First-principles data

When AgSbS2 (C2/c) is measured, the band gap is 1.7 eV (miargyrite). At the HSE level, monoclinic AgSbS2 (C2/c) shows a theoretical band-gap energy of 2.0 eV.
According to r²SCAN, Ni8GeSi7(10-1) (P-1) (spin polarisation off) has an E_surf of 1.8 J/m².
According to r²SCAN, LiPd4 (I4/m) has a V/N of 14 Å3/atom.
Experiment gives SiSe2 (phase not stated) a band gap of 2.4 eV. According to r²SCAN+rVV10, orthorhombic SiSe2 (Ibam) has a theoretical band-gap energy of 2.0 eV.
At the r²SCAN level, KLaNb4O12 (Pmc2_1) shows a V/N of 13 Å3/atom.
According to HSEsol, Mg7Be15In2Te24 (P1) has a theoretical electronic band gap E_g with SOC included of 1.16 eV, a density of 4.84 g/cm3 and an energy relative to the most stable decomposition products of 75 meV atom⁻¹.
According to r²SCAN, Sc3Nb2N4S2 (R-3m) has a density of 4.96 g/cm3, an energy relative to the most stable decomposition products of 102 meV atom⁻¹, a crystal binding energy relative to isolated atoms of 6.33 eV per atom and a DOS(E_F) of 0.22 per eV per atom.
At the r²SCAN level, Pd4TlSb12 (Im-3) shows an enthalpy of formation of -0.2 eV per atom.
At the r²SCAN+rVV10 level, Zr6Al6Sn2C9 (P-3m1) shows a density of 5.58 g/cm3, an energy relative to the most stable decomposition products of 49 meV atom⁻¹, a crystal binding energy relative to isolated atoms of 6.46 eV per atom and a DOS(E_F) of 0.26 per eV per atom.
According to the study of doping limits (r²SCAN+rVV10, against HSE06's band edges), MgCd4Te5 (I-4m2) has an E_C − E_F at the n-type doping limit of -0.13 eV and a Fermi-level limit for hole doping, measured upward from the top of the valence band of -0.02 eV.
According to r²SCAN, Ba4W3TeO16 (P-4) has a density of 6.08 g/cm3, an energy relative to the most stable decomposition products of 14 meV atom⁻¹ and a crystal binding energy relative to isolated atoms of 5.95 eV per atom.
At the r²SCAN level, Zr5In12Sn3(132) (I4/m) shows a workfunction of 4.0 eV.
At the r²SCAN level, Ba3Ca2Ge3 (Cmcm) shows a total magnetic moment per atom of 0.0 μB per atom.
At the r²SCAN level, PaPtAl (F-43m) shows a V/N of 23 Å3/atom.
At the r²SCAN level, the (101) surface of Hf3BN (P21/m) shows an E_surf of 2.5 J/m².
According to r²SCAN+U+rVV10, Na2Co5O10(001) (P-1) has an E_surf of 0.6 J/m².
At the r²SCAN+rVV10 level, CsPrTe2 (R-3m) shows an enthalpy of formation of -1.7 eV per atom.
At the r²SCAN+rVV10 level, Ca2PbF6 (I4/mmm) shows an enthalpy of formation of -3.7 eV per atom.
According to r²SCAN+rVV10, AgBi2O2(PO4) (Pna21) has a total magnetic moment per atom of 0.0 μB per atom.
According to r²SCAN, Ti4Sn2C3 (R-3m) has a total magnetic moment per atom of 0.0 μB per atom.
According to r²SCAN+rVV10, KLiY2Ge2S6 (P2_1/m) has a Wulff-averaged surface energy of 0.38 J/m², a largest {hkl} Wulff area fraction of 33 %, a flatness of the Wulff polyhedron of 1.11, an elongation of the Wulff shape of 1.69, a sphericity (Wulff construction) of 0.84 and a formation energy E_f of 5 nm NPs of -1.407 eV per atom.
According to HSE, Ba2CdAs2 (Ibam) has a theoretical band-gap energy of 1.3 eV.
According to r²SCAN+rVV10, AgNb3F18 (R-3) has a shear modulus of 13 GPa and a tensile modulus of 33 GPa.
At the r²SCAN+rVV10 level, Cs3B2C6 (R-3m) (remark: the magnetic order is undecided) shows a total magnetic moment per atom of 0.0 μB per atom.